When Ti<sub>2</sub>Zn<sub>3</sub>N<sub>4</sub> (Pmc2<sub>1</sub>) is calculated with r²SCAN, the formation energy is -0.9 eV/atom.
When NbAgSiS<sub>4</sub> (Pmma) is calculated with r2SCAN+rVV10, the formation energy is -0.7 eV/atom.
We ran r2SCAN+rVV10 on SrMo6Se6 (P-6) and found that its formation energy is -0.8 eV/atom.
When Pt2Ga2Te5 (P3m1) is calculated with r2SCAN+rVV10, the formation energy is -0.4 eV/atom.
We ran r²SCAN on FeCoP (Pnma) and found that its formation energy is -0.4 eV/atom.
When Au<sub>6</sub>Pd<sub>3</sub>Ni (C2/m) is calculated with r²SCAN, the formation energy is -0.1 eV/atom.
We ran r2SCAN+U on TiNiSiO<sub>5</sub> (Pnnm) and found that its formation energy is -2.7 eV/atom.
When Mo<sub>2</sub>RhTe<sub>4</sub> (P1) is calculated with r2SCAN+rVV10, the formation energy is -0.3 eV/atom.
We ran r²SCAN on Ni<sub>3</sub>W (Pmmn) (no spin) and found that its formation energy is -0.1 eV/atom.
We ran r²SCAN on Ir<sub>2</sub>FeB (P-6m2) and found that its formation energy is -0.2 eV/atom.
When In<sub>2</sub>Sr<sub>3</sub>N<sub>4</sub> (I4<sub>1</sub>/acd) (no spin) is calculated with r²SCAN, the formation energy is -0.5 eV/atom.
When Sn3Bi2 (R-3m) is calculated with r2SCAN+rVV10, the formation energy is 0.0 eV/atom.